DFT results

Mg3NH3 [Pm-3m], Li substituting for Mg, 1 in 12
functional: SevenNet-l3i5 (machine-learned potential)
substitution energy: 0.43 eV

MoSeS [C2/m], Te substituting for S (site 2 of 2), 1 in 8
functional: r²SCAN+rVV10
remark: doubtful: it includes the strain energy of another functional's geometry
substitution energy: 1.32 eV

ZnS [Cm], Cd substituting for Zn (site 5 of 5), 1 in 15
functional: DFT-PBEsol
substitution energy: 0.52 eV

CuAl₂ [P-3m1, trigonal], substitutional Sn on the Al site, 1-in-18 replacement
functional: optB88-vdW
remark: doubtful: it includes the strain energy of another functional's geometry
substitution energy: 1.18 eV

MoWO₆ [P4mm, tetragonal], substitutional Ta on the W site, 1-in-4 replacement
functional: DFT-r2SCAN
remark: doubtful: the cell's symmetry or starting geometry may have kept it from a lower structure
substitution energy: -0.68 eV

Ga₂InN₃ [P3m1, trigonal], substitutional Sb on the In site (site 2 of 2), 1-in-6 replacement
functional: DFT-PBEsol
remark: doubtful
substitution energy: 1.61 eV

AlGa₄As₅ [R3m, rhombohedral], substitutional Sn on the Ga site (site 4 of 4), 1-in-16 replacement
functional: PET-OMat-S (machine-learned potential)
substitution energy: 0.86 eV

MoSTe, substitutional Se on the S site in a sheet, 1-in-12 replacement
functional: PET-MAD-S 1.6 (machine-learned potential)
substitution energy: 0.19 eV

C [R-3m, rhombohedral], N substitutional, +0.5% biaxial strain in the (111) plane, 1/32 doping
functional: DFT-PBEsol
substitution energy: 4.06 eV

SnGeSi₁₄ [P-42m, tetragonal], substitutional Ga on the Si site (site 5 of 5), 1-in-28 replacement
functional: RPBE
remark: doubtful: it includes the strain energy of another functional's geometry
substitution energy: 0.43 eV

NiPtIr₂Si₄ [Pm, monoclinic], substitutional Sb on the Si site (site 2 of 4), 1-in-16 replacement
functional: PBE+rVV10L
remark: doubtful: it includes the strain energy of another functional's geometry
substitution energy: 1.63 eV

Ga₄ZnCdO₈ [F-43m, cubic], substitutional Pb on the Ga site, 1-in-8 replacement
functional: DFT (LDA)
remark: doubtful: it includes the strain energy of another functional's geometry
substitution energy: 3.76 eV